Computed values

Formula & Space group & System & Theory & Remark & Result \\
\hline
B2FeNi & #74 & +3% biaxial strain in the (001) plane & DFT (PBEsol) & - & theoretical band gap 0.00 eV \\
Ga6Te3Se2S & - & sheet, +2% biaxial strain in its plane & DFT (PBE) & - & mean nearest-neighbour (NN) spacing 2.520 Å; z_max − z_min of the atomic positions 5.107 Å; shortest center-to-vertex distance in the Se coordination polyhedron 2.504 Å; maximum first-shell bond length around selenium 2.563 Å \\
AlMoN & #129 & - & PET-MAD-S 1.6 (machine-learned potential) & - & frequency of the lowest Γ-point optical mode (negative values denote imaginary frequencies) 79.91 cm^-1 \\
Cd2MgSe3 & P3m1 & +3% uniaxial strain along [1-100] & r²SCAN0 & - & theoretical min. direct gap 2.902 eV \\
Al4Ni3 & #12 & +1% uniaxial strain along [001] & DFT (r2SCAN) & - & DOS within ~0.2 eV of E_F 0.478 states/eV per atom \\
AlGaIn2O6 & #8 & +1% biaxial strain in the (001) plane & SevenNet-0 (machine-learned potential) & - & atomic volume 12.5 Å^3/atom \\
CrN4Nb2Zr & #8 & - & MACE-MPA-0 (machine-learned potential) & - & K_0 262 GPa \\
O4SiSn & #119 & - & DFT (r2SCAN) & - & CBM effective mass 0.32 m0 \\
F6GaKMn & #74 & - & PBE+U & - & unit cell dimension a 7.382 Å; unit-cell parameter b 7.543 Å; unit cell dimension c 10.57 Å \\
NiSb2Zn & #164 & - & PET-OMat-S (machine-learned potential) & - & G_Hill 28.75 GPa; Young's modulus E in the Hill approximation 76.12 GPa; C11 112.6 GPa; C12 54.56 GPa; C13 50.91 GPa; C33 110.5 GPa \\
Mn3NCl3 & Pm-3m & - & PET-OMat-S (machine-learned potential) & - & E_f -0.40 eV atom⁻¹ \\
AlBN2 & #156 & - & PBEsol+D3(BJ) & - & CBM effective mass 0.47 m0 \\
AlGaSe8V2 & #5 & +1.5% biaxial strain in the (001) plane & DFT (PBEsol) & doubtful: the gap is so narrow that the bands may be crossed or inverted & theoretical min. direct gap 0.134 eV \\
B2CoFe3 & #42 & +0.8% biaxial strain in the (010) plane & DFT-LDA & - & net magnetization 0.88 Bohr magnetons per atom \\
CdMgMnO3 & #156 & - & MACE-MPA-0 (machine-learned potential) & - & K_0 84 GPa \\
Al2LuO6Y & #164 & +2% biaxial strain in the (0001) plane & DFT (PBE) & - & atomic volume 11.8 Å^3/atom \\
HfO6SnSr2 & #225 & - & rVV10 & doubtful & hole effective mass m_h* harmonically averaged over directions 1.182 m0 \\
titanium arsenide & #194 & -0.5% uniaxial strain along [1-100] & LDA+SOC & - & DOS within ~0.2 eV of E_F 0.473 states/eV per atom \\
B2Co2FeNi & #8 & - & WC & - & theoretical band gap 0.00 eV \\
Nb2NiSi8Ti5 & #6 & -1% biaxial strain in the (001) plane & DFT (r2SCAN) & - & atomic volume 14.6 Å^3/atom \\
SSe3TeZn5 & #44 & - & Stillinger-Weber (force field) & - & atomic volume 23.4 Å^3/atom \\
TiSeTe & - & sheet & DFT (PBEsol) & - & mean nearest-neighbour (NN) spacing 2.597 Å; z_max − z_min of the atomic positions 3.286 Å; unit cell dimension a 3.570 Å; ⟨d_NN⟩ (Ti site, 6-fold coordination) 2.641 Å \\
CrN2Nb & #156 & on the lattice of NbVN2 & DFT (PBE) & - & net magnetization 0.35 Bohr magnetons per atom \\
K2MgO2 & #71 & - & MACE-MPA-0 (machine-learned potential) & - & E_f -1.65 eV atom⁻¹ \\